First-principles data

At the MACE-MPA-0 (machine-learned potential) level, Li2NaTaS4 in P-42m (+4.5% biaxial strain in the (001) plane) shows an energy relative to the unstrained cell of 14.11 meV/atom and a mean in-plane stress, positive in tension of 1.516 GPa.
According to GGA-PBEsol, AgCuZnSiSe4 in I-4 (-0.5% biaxial strain in the (100) plane) has an energy relative to the unstrained cell of 0.245 meV/atom and a mean in-plane stress, positive in tension of -0.356 GPa.
According to r²SCAN, Cs2CoS2F in P-3m1 (+2.25% uniaxial strain along [0001], other dimensions held) has an energy relative to the unstrained cell of 3.586 meV/atom and a uniaxial stress, positive in tension of 2.277 GPa.
At the r²SCAN level, In5As4Sb in I-4 (+1.2% shear strain between [001] and [110]) shows an energy relative to the unstrained cell of 0.462 meV/atom and a shear stress of 0.416 GPa.
According to PET-OMat-S (machine-learned potential), Li4Cl3Br in Pm-3m (-1.2% biaxial strain in the (001) plane) has an energy relative to the unstrained cell of 0.846 meV/atom and a mean in-plane stress, positive in tension of -0.652 GPa.
According to Stillinger-Weber (force field), ZnSe (zinc selenide) (+0.75% uniaxial strain along [110]) has an energy relative to the unstrained cell of 0.299 meV/atom and a uniaxial stress, positive in tension of 0.545 GPa.
According to LDA, Hg4Se3Te in R3m (+2.4% biaxial strain in the (11-20) plane) has an energy relative to the unstrained cell of 7.908 meV/atom and a mean in-plane stress, positive in tension of 1.818 GPa.
According to PET-MAD-S 1.6 (machine-learned potential), Ba2CuO3 in Immm (+0.5% uniaxial strain along [001]) has an energy relative to the unstrained cell of 0.151 meV/atom and a uniaxial stress, positive in tension of 0.563 GPa.
According to r²SCAN, CoAs2 in P21/c (+1% uniaxial strain along [010]) has an energy relative to the unstrained cell of 1.519 meV/atom and a uniaxial stress, positive in tension of 3.157 GPa.
At the GGA-PBEsol level, Rh3Zn2Sb in P-3m1 (+3% uniaxial strain along [11-20]) (remark: doubtful) shows an energy relative to the unstrained cell of 6.927 meV/atom.
At the MACE-MPA-0 (machine-learned potential) level, AgCuAl2O4 in P-6m2 (-2.4% biaxial strain in the (0001) plane) shows an energy relative to the unstrained cell of 14.67 meV/atom and a mean in-plane stress, positive in tension of -9.537 GPa.
At the r²SCAN level, brownmillerite Sr2In2O5 (+2.4% biaxial strain in the (100) plane, other dimensions held) shows an energy relative to the unstrained cell of 13.18 meV/atom and a mean in-plane stress, positive in tension of 5.320 GPa.